Calculated properties

| formula | symmetry | case | theory | remark | result |
|---|---|---|---|---|---|
| Mo3V8 (110) | C2/m, monoclinic | 7.9 Å slab | GGA-PBEsol | - | surface energy γ 3.11 J m⁻² |
| Mn2SrF6 | P-31m, trigonal | neutral native F interstitial, supercell of 27 atoms | RS-DDH | - | total magnetization of the cell 29 Bohr magnetons; maximum spin magnetic moment on a single atom 4.505 Bohr magnetons |
| ordered Zr0.5Ti1.5CS | P3m1, trigonal | neutral C-on-S antisite defect (next to 6 Ti), supercell of 32 atoms | GGA-PBEsol | - | electronic density of states near the Fermi level (within about 0.4 eV) 0.303 states/eV per atom |
| RuRh3 | I4/mmm | (100) surface, 3.8 Å film | r2SCAN meta-GGA | - | electronic density of states near the Fermi level (within about 0.2 eV) 1.819 states/eV per atom |
| Cd3PbSe2Te2 | Cm, monoclinic | Cl-for-Se substitution (4-fold site), 1 of 8 replaced | GGA-PBEsol | - | energy of substitution 0.04 eV |
| IrLaSiP | P4/nmm, tetragonal | neutral P vacancy, vs. pure elements, 32 atoms/cell | GGA-PBEsol | - | ΔEf 1.69 eV |
| In3PtBa (100) | P4/nmm, tetragonal | 7.2 Å slab | r2SCAN+SOC | - | electronic density of states near the Fermi level (within about 0.2 eV) 0.666 states/eV per atom |
| UB12 (001) | Fm-3m, cubic | 11.1 Å slab | r2SCAN meta-GGA | - | electronic density of states near the Fermi level (within about 0.2 eV) 0.334 states/eV per atom |
| ReMoS4 | C2/m, monoclinic | two-dimensional crystal, 1 ML | GAM | - | electronic density of states near the Fermi level (within about 0.2 eV) 0.400 states/eV per atom |
| V2WFe | Fm-3m | neutral Fe vacancy, 32-atom cell | r2SCAN meta-GGA | doubtful: the average over energy may be far from the value at the Fermi level itself, and can even change the other way | electronic density of states near the Fermi level (within about 0.4 eV) 0.608 states/eV per atom |
| ZnIr9V2 | P4/mmm, tetragonal | Ti-for-vanadium substitution, 1 of 8 replaced | GGA-PBEsol | - | energy of substitution -0.79 eV |
| V3PO7 (11-20) | R3m, rhombohedral | 4.0 Å slab | r2SCAN+D3(BJ)-ATM | - | net magnetic moment μ 0.55 Bohr magnetons per atom |
| zinc-blende HgSe | F-43m | Bi substituting for Hg, 1 in 16 | r2SCAN meta-GGA | - | lattice parameter a 6.242 angstrom; mean distance between the dopant and its 4 nearest neighbours 2.847 angstrom; change in cell volume per atom 2.452 % |
| CuC2NH2Br | P-1 | sheet, 2 layers | HISS | - | calculated band-gap energy 2.47 eV |
| AlGaAg2Y (100) | P4/nmm, tetragonal | 4.1 Å slab | r2SCAN meta-GGA | - | mean NN distance 2.703 angstrom; separation of the film's two opposite outermost atomic planes 2.830 angstrom; separation of the closest pair of atoms 2.590 angstrom |
| Al3RhMg3Si2 (10-10) | P-62m, hexagonal | 11.6 Å slab | HSE06 hybrid DFT | - | electronic density of states near the Fermi level (within about 0.2 eV) 0.273 states/eV per atom |
| BiSb5SeTe8 | P1, triclinic | - | HSE06+D3 | - | calculated largest energy gap near the Fermi level 0.607 eV; calculated HOMO-LUMO energy gap ΔEHL 0.607 eV |
| Cu4PtTi | F-43m, cubic | Sc-for-Ti substitution, 1 of 4 replaced | r2SCAN meta-GGA | - | electronic density of states near the Fermi level (within about 0.4 eV) 0.480 states/eV per atom |
| SnZrTi2Pb4O12 | Fmm2, orthorhombic | - | HSE06 hybrid DFT | - | calculated band-gap energy 3.56 eV |
| ordered Zr0.5Ti0.5O2 (110) | I41md, tetragonal | 7.1 Å slab | HSE06 hybrid DFT | - | mean NN distance 1.902 angstrom; separation of the film's two opposite outermost atomic planes 6.616 angstrom; separation of the closest pair of atoms 1.791 angstrom |
| In2Cs2As2O | C2/m, monoclinic | - | r2SCAN meta-GGA | - | lattice parameter a 13.23 angstrom; b 4.365 angstrom; length of lattice vector c 8.539 angstrom; D_calc 5.190 g/cm^3; mean NN distance 2.597 angstrom; β (conventional cell) 120.9 ° |
| ordered In0.4Al0.2Ga0.4P0.8As0.2 | Cm, monoclinic | - | r2SCAN meta-GGA | - | conduction-band effective mass 0.12 m₀ |
| Pt3CoMn4 | Pmmm, orthorhombic | - | GGA-PBEsol | - | calculated band-gap energy 0.00 eV |
| Co3Y2Ge (10-10) | P63/mmc, hexagonal | 9.0 Å slab | PBEsol+DMFT | - | largest local d moment surviving at long times in the paramagnet 0.761 Bohr magnetons; largest equal-time local magnetic moment of any d shell 1.524 Bohr magnetons; m*/m_band 1.797 |